CaLa₂Se₄ (101) surface [I4̄2d, tetragonal], outermost layer a half-occupied layer of La, subsurface Se and Ca, from the bulk band edges by HSE06 => valence band maximum below the vacuum level 4.60 eV
BeO [P4₂/mnm, tetragonal], Oᵢ center by r²SCAN with HSE06 band edges => ZPL energy for hole capture by the -1 charge state 4.61 eV, relaxation energy for hole capture in charge state -1 2.91 eV, mean phonon energy of the q → q + 1 hole-capture transition with q = -1 63 meV, lower bound on the Huang–Rhys factor S for hole capture in charge state -1 46.3, classical hole capture barrier (q = -1) 0.25 eV, emission maximum assuming radiative hole capture by a center of charge -1 1.70 eV
InSiTe3 [C2/m], Te vacancy, site 4i at 0.25 0 0.26 by HSE06 (remark: further charges may be stable) => (+2/0) CTL above the VBM 0.39 eV, (+2/0) CTL below the CBM 0.71 eV
MgAlON (110) surface [Pca2₁, orthorhombic], outermost layer AlN, subsurface MgO, from the bulk band edges by r2SCAN => electron affinity 2.01 eV